formula; space group; system; functional; remark; result
thermal ALD of Rh on Rh(111) from Rh(MeCp)(chd), then H2O; -; doses: 10 Pa for 2 s then 100 Pa for 10 s, with 5 s purges, chd: 1,3-cyclohexadiene; a mean-field microkinetic model on optB88-vdW//rev-vdW-DF2 (worse than guessing on published processes); "this model missed its lab check; the model has no sink for the precursor's carbon, so any that stays limits growth; self-limited growth"; net Rh growth per cycle (400 °C) 2.1 atoms/nm²
hafnium-doped wurtzite AlN (12.5% of the cation sites) with 4.17% compensating cation vacancies; -; σ = 0, Al40Hf6N48 SQS (one configuration), homogeneous P reversal, wurtzite → h-BN-like → inverted wurtzite; GGA-PBEsol; not checked against measurements; "switching barrier 108.6 meV per formula unit; energy of the reversed state relative to the start, with the dopants left in place 3.7 meV per formula unit; spontaneous polarization (half the charge switched along c) 116.3 μC/cm²"
gas-phase electron–SiBr2I collision process yielding the SiBr2⁺ fragment ion, a neutral I atom and 2 free electrons; -; -; ωB97M-V//ωB97X-D3(BJ); not checked against measurements; thermochemical threshold energy at 0 K 10.52 eV
ZrO2:Y,Ti (P21/c monoclinic), Y on 12.5% and Ti on 6.25% of cation sites, compensating vacancies on 3.12% of O sites; -; σ = 0, single SQS configuration, Zr26Y4Ti2O62; r²SCAN; -; "mean static permittivity (at fixed strain) 21.5; lowest principal static permittivity (at fixed strain) 16.8; middle principal static permittivity (at fixed strain) 21.5; highest principal static permittivity (at fixed strain) 26.2"
coincidence interface of Al(111) with Al-terminated α-Al2O3(0001); -; surface cell ratio 3:1, misorientation 30°, ε1 = 2.8% and ε2 = 2.8% in Al2O3; RPBE; "not checked against measurements; an idealized interface"; work of cleaving inside the Al, leaving its interfacial layer attached 1.45 J/m²
Cl2 on β-Ga2O3(010) with a fluorinated surface of 2.9 terminal and 8.7 bridging F per nm²; -; molecularly adsorbed at 0.73 per nm²; r2SCAN+rVV10; the surface is metastable, as it has a lower form; "deformation energy of the surface 0.14 eV; deformation energy of the adsorbate 0.00 eV; interaction energy of the deformed adsorbate and surface -0.81 eV; nonlocal dispersion term of the adsorption energy -0.18 eV; zero-point energy change on adsorption 0.03 eV; highest harmonic wavenumber of the adsorbate 509 cm-1"
diamond (carbon); -; Sc_C center; DD-RSH-CAM; -; "distance from the Sc atom to its nearest neighbour, C (charge +2) 1.82 Å; displacement of the Sc atom from the lattice site (charge +2) 0.47 Å; distance from the Sc atom to its nearest neighbour, C (charge +1) 1.82 Å; displacement of the Sc atom from the lattice site (charge +1) 0.47 Å; distance from the Sc atom to its nearest neighbour, C (charge 0) 1.84 Å; displacement of the Sc atom from the lattice site (charge 0) 0.40 Å"
AlH3(N(CH3)3) adsorbed on Al-terminated RuAl(100) precovered with 14.9 Al per nm²; -; 1.07 nm² cell; rev-vdW-DF2; "a bond is so stretched that an adsorbate may be little more than its pieces; an adsorbed state may be short-lived; the layer is metastable"; "shortest bond from adsorbate Al to surface Al 2.66 Å; shortest bond from adsorbate H to surface Al 1.62 Å; Al-N bond length within the adsorbate 2.13 Å; C-N bond length within the adsorbate 1.48 Å; Al-H bond length within the adsorbate 1.61 Å"
atomic F adsorbed on α-quartz SiO2(0001) with 9.7 F per nm²; -; adsorbate surface density 0.70 × 10¹⁸ m⁻²; r2SCAN+rVV10; a bond of the surface opens; "deformation energy of the surface 6.54 eV; interaction energy of the deformed adsorbate and surface -7.49 eV; nonlocal dispersion term of the adsorption energy -0.05 eV; zero-point energy change on adsorption 0.07 eV; highest harmonic wavenumber of the adsorbate 977 cm-1"
diamond cubic elemental silicon; Fd-3m; Al_Si–Au_Si pair, M_tot = 1 μ_B at q = -1, M_tot = 0 μ_B at q = -2; HSE; -; "transition level above valence band (-1/-2) 1.00 eV; transition level below conduction band (-1/-2) 0.14 eV"
SiI3N(C(CH3)(NCH3))(CH3) adsorbed on Si-terminated MnP-type RhSi(011) (axes b < a < c); -; -; optB88-vdW//rev-vdW-DF2; "the same calculation in rev-vdW-DF2 missed its lab check on binding energies; a lower, chelated state may have been missed"; "harmonic free energy of adsorption at 10 Pa (200 °C) -0.01 eV; harmonic free energy of adsorption at 10 Pa (300 °C) 0.32 eV; harmonic free energy of adsorption at 10 Pa (400 °C) 0.65 eV"
an isolated pair of neutral He and Sc atoms; -; lowest electronic state found, relative to the separate atoms; scalar-relativistic r2SCAN; not checked against measurements; "interaction energy (0.6 Å apart) 78.86 eV; interaction energy (0.7 Å apart) 51.03 eV; interaction energy (0.8 Å apart) 34.40 eV; interaction energy (0.9 Å apart) 23.41 eV; interaction energy (1 Å apart) 15.85 eV; interaction energy (1.1 Å apart) 10.61 eV"
180° DW on (10-10) in wurtzite-type Al0.741Mg0.130Hf0.130N; -; IDB* zigzag wall, one random alloy configuration, 216-site supercell; r2SCAN+rVV10; -; "mean bond length of Al (inside a domain) 1.904 Å; mean bond length of Mg (inside a domain) 2.059 Å; mean bond length of Hf (inside a domain) 2.050 Å; mean bond length of Al (at the wall) 1.898 Å; mean bond length of Mg (at the wall) 2.069 Å; mean bond length of Hf (at the wall) 2.060 Å"
isolated neutral Sr–Pd diatomic system; -; lowest-lying state found, measured from the free-atom dissociation limit; scalar-relativistic MP2; not checked against measurements; "interaction energy (0.45 Å apart) 3543.9 eV; interaction energy (0.5 Å apart) 2553.0 eV; interaction energy (0.6 Å apart) 1441.3 eV; interaction energy (0.8 Å apart) 526.5 eV; interaction energy (0.9 Å apart) 316.2 eV; interaction energy (1 Å apart) 191.6 eV"
clean Ir(111) surface; -; Cl atom (bonded to 3 Ir of the surface) of reacted HCl (split into Cl (on Ir) and H (on Ir)), adsorbed at a surface density of 0.98 × 10¹⁴ per cm²; PBEsol ΔSCF on r2SCAN+rVV10 geometries; "not checked against measurements; other products may be lower"; core-level Cl 2p3/2 binding-energy shift (relative to Cl bonded to H in gaseous HCl, after adding the adsorbate-free surface's work function) -2.81 eV
isolated slab with 6 metal-atom layers built from bulk ferroelectric Pca21 Hf0.5Zr0.5O2 in the (100) orientation; -; P ∥ c, alternating Hf/Zr planes, 3 H2O(ads)/26 Å² on each face; r2SCAN+rVV10; not checked against measurements; "effective coordination number in cation layer 1 (counted from the polarization's positive face) 6.6; effective coordination number in cation layer 2 (counted from the polarization's positive face) 6.7; effective coordination number in cation layer 3 (counted from the polarization's positive face) 6.8; effective coordination number in cation layer 4 (counted from the polarization's positive face) 6.8; effective coordination number in cation layer 5 (counted from the polarization's positive face) 6.8; effective coordination number in cation layer 6 (counted from the polarization's positive face) 6.8"
conversion of surface-bound cyclo[C(CHCH3)CHCH(O)CHCHCH] to cyclo[C(CHCH2)CHCH(O)CHCHCH] by O adatoms, with OH* as co-product, on Mo(111); -; -; rev-vdW-DF2; this method missed its lab check; activation barrier from the separately adsorbed reactants 0.90 eV
Σ3 [1-10](112) symmetric tilt grain boundary in RhAl of CsCl type, doped with B on an interstitial site; -; minimum-energy interstitial configuration, one solute per 0.87 nm²; r²SCAN; not checked against measurements; segregation energy from an interstitial site in bulk RhAl (negative if bound) -2.35 eV
the gas-phase reaction Mo(PF3)5 → Mo(PF3)4 + PF3; -; -; ωB97M(2)//PBE0-D3(BJ); this method missed its lab check; bond dissociation enthalpy at 298 K 167.8 kJ/mol
gaseous SiH3F⁺; -; doublet, in loosely held pieces, cation of: fluorosilane; ωB97X-D3(BJ); -; "zero-point energy 0.653 eV; lowest harmonic wavenumber 272 cm-1; highest harmonic wavenumber 3961 cm-1"
the gas-phase reaction SiH2Br2 + NH3 → SiH2Br(NH2) + HBr; -; -; ωB97M-V//PBE0-D3(BJ) in PySCF; -; reaction enthalpy at 298 K 20.5 kJ/mol
monoclinic zirconium(IV) oxide; -; Ge_Zr center, M_tot = 0 μ_B at q = 0, M_tot = 1 μ_B at q = -1; HISS; one charge is never the lowest (negative U); "mass-weighted displacement ΔQ between the charge states (0/-1) 4.89 amu^½ Å; largest displacement of an atom between the charge states (0/-1) 0.58 Å"
clean Cu(111) surface; -; "reaction C4H9S* + H2 → BuSH + H* at a full inhibitor layer of butanethiol (bound by BuSH → C4H9S* + ½ H2; 6.1 per nm²), 1.48 nm² supercell, gas pressure 10 Pa"; transition-state theory on optB88-vdW//r2SCAN+rVV10; "r2SCAN+rVV10 missed its lab check on layers' densities and losses; a higher saddle may lie on the way"; "log10 of the net rate per site in s⁻¹, ignoring competing reactions (150 °C) -12.2; log10 of the net rate per site in s⁻¹, ignoring competing reactions (250 °C) -8.6; log10 of the net rate per site in s⁻¹, ignoring competing reactions (350 °C) -6.5; log10 of the net rate per site in s⁻¹, ignoring competing reactions (450 °C) -5.1"
gas-phase dissociative electron attachment e⁻ + MoCl3(OMe) → MoCl3⁻ + OCH3; -; -; CCSD(T)//ωB97X-D3(BJ); not checked against measurements; thermochemical threshold energy at 0 K 0.87 eV
gas-phase dissociative electron attachment e⁻ + Ni(NMe2) → Ni⁻ + NMe2; -; -; PBE0-D3(BJ)//ωB97X-D3(BJ); "not checked against measurements; the double hybrid and the other functionals disagree"; thermochemical threshold energy at 0 K 1.08 eV
isolated slab with 6 metal-atom layers built from bulk ferroelectric Pca21 HfO2 in the (100) orientation; -; [001] polar axis, nitrogen replacing surface oxygen, 1 × (2 N for 3 O) per face per 25 Å²; one-shot HSE06 on r2SCAN+rVV10 orbitals and geometries; "not checked against measurements; the k-mesh can miss a band edge"; electron affinity (from the bulk band edge, mean of both faces) 2.37 eV
non-crystalline MgSiO3; -; reaction Si-O + H2O → Si-OH + H-O of one molecule with one Si-O bond, at a single typical bond 1.61 Å long, where the attacked silicon has 4 Si–O bonds and the leaving oxygen has 1 O–Si and 3 O–Mg bonds, the reacting one at 82°, 99° and 113° to the others; r2SCAN on r2SCAN+rVV10 geometries; "the same calculation in r2SCAN+rVV10 missed its lab check on reaction energies; a learned potential made the glass; other bonds change too; the search is unsure in glasses with a metal; the attacked bond doesn't fully break"; reaction energy (from the free gas and the empty glass, negative if favourable) 1.15 eV
Co(CH3CH(CH3)NCHCNCH(CH3)CH3) on the Si-terminated CoSi2(111) surface; -; -; rev-vdW-DF2; this method missed its lab check; formation energy (against Co(s), CH4(g), NH3(g) and H2(g)) 5.49 eV
the gas-phase reaction Y(NMe2)3 + NH3 → Y(NH2)(NMe2)2 + HNMe2; -; -; PBE0-D3(BJ); -; "magnitude of the transition state's imaginary frequency 1231 cm-1; N-H distance in the transition state (breaking bond) 1.272 Å; Y-N distance in the transition state (breaking bond) 2.339 Å; N-H distance in the transition state (forming bond) 1.367 Å; Y-N distance in the transition state (forming bond) 2.370 Å"
amorphous In-Ga-Zn oxide (In:Ga:Zn = 1:2:1); -; "O atom (bonded to 3 Ga; 3.58 Å from the defect) at interstitial H (charge +1; as a hydroxyl; nearest metals Ga at 2.4 Å, Ga at 2.4 Å, Zn at 2.4 Å, Ga at 2.7 Å and Zn at 2.9 Å)"; LAK on r2SCAN geometries; "such values missed their lab check; a learned potential made the glass"; quadrupole coupling C_Q of ¹⁷O 5.41 MHz
(0001) surface of ruthenium with every fcc hollow occupied by one hydrogen atom; -; "F atom (in CHF2; bonded to C; one of 2 alike) of reacted CF2 (turned into CHF2 (with H from the slab, on Ru)), adsorbed at a surface density of 0.99 × 10¹⁴ per cm²"; PBEsol ΔSCF on r2SCAN+rVV10 geometries; "its lab check passed, but had no case like this; other products may be lower"; core-level F 1s binding energy (from the Fermi level, calibrated to one measured line) 685.69 eV
two MnP-type NiSi(010) electrodes joined by 3.5 F atoms per nm²; -; bottom-to-top order, close-packed directions parallel; r²SCAN; an idealized interface; "mean Bader charge of the interlayer's F atoms -0.94 e; shortest F-Si distance 1.70 Å; shortest F-Ni distance 2.86 Å"